formula; case; method; result
first transition state in the aqueous cleavage of the Si-C bond of SiF3-CH2OH (a cluster model of a low-k film, as made or after a plasma) by OH⁻; "3 further explicit waters, etchant at 1 mol/L, associative path; at this point: Si-O forms and H transfer"; B3LYP-D4/C-PCM; "Si–C distance to the leaving group 1.868 Å; imaginary frequency magnitude 76 cm⁻¹; length of the forming Si–O bond 2.705 Å; ∠(forming bond, bond to LG) 79 degrees"
TS of the ligand exchange Pt(CH3)2(CO)2(g) + SiCl(CH3)3(g) → Pt(CH3)Cl(CO)2(g) + Si(CH3)4(g); singlet-state reaction; ωB97X-D3(BJ); "length of the forming Si–C bond 2.20 Å; Mayer bond index for the forming Si-C bond 0.54"
second intermediate in the aqueous cleavage of the Si-C bond of Si(OH)3-CH3 (a cluster model of a low-k organosilicate) by acid hydrolysis with H3O⁺; "2 further explicit waters, etchant at 1 mol/L, dissociative path; at this point: with the bond broken and nothing in its place"; B3LYP-D4/C-PCM; Si–C distance to the leaving group 3.108 Å
first transition state in the aqueous cleavage of the Si-C bond of Si(OH)F2-CH2SiH3 (a cluster model of SiC or SiCO) by F⁻ with NH4⁺; "3 further explicit waters, etchant at 1 mol/L, its parts already together, associative path; at this point: Si-F forms"; B3LYP-D4/C-PCM; "Si–C distance to the leaving group 1.841 Å; imaginary frequency magnitude 131 cm⁻¹; length of the forming Si–F bond 2.363 Å; ∠(forming bond, bond to LG) 84 degrees"
transition state of the gas-phase ligand exchange Mo(CH2CHCH2)Cp(CO)2 + SiH(CH3)3 → MoHCp(CO)2 + Si(CH2CHCH2)(CH3)3; singlet-state reaction; ωB97X-D3(BJ); "length of the forming Si–C bond 2.13 Å; Mayer bond index for the forming Si-C bond 0.61"
the first transition state in the aqueous cleavage of the Si-C bond of Si(OH)F2-CH2SiH3 (a cluster model of SiC or SiCO) by NH2O⁻; "3 further explicit waters, etchant at 1 mol/L, associative path; at this point: 2 Si-O bonds form and H transfer"; B3LYP-D4/C-PCM; "Si–C distance to the leaving group 1.878 Å; imaginary frequency magnitude 146 cm⁻¹"
first transition state in the aqueous cleavage of the Si-C bond of Si(OH)2F-CH2SiH3 (a cluster model of SiC or SiCO) by NH2O⁻; "3 further explicit waters, etchant at 1 mol/L, associative path; at this point: Si-O forms and 2 H transfers"; B3LYP-D4/C-PCM; "Si–C distance to the leaving group 1.870 Å; imaginary frequency magnitude 288 cm⁻¹; length of the forming Si–O bond 2.109 Å; ∠(forming bond, bond to LG) 87 degrees"
the intermediate in the aqueous cleavage of the Si-C bond of Si(OH)F2-CH3 (a cluster model of a low-k organosilicate) by H3PO4; "3 further explicit waters, etchant at 1 mol/L, associative path; at this point: adduct"; B3LYP-D4/C-PCM; Si–C distance to the leaving group 1.854 Å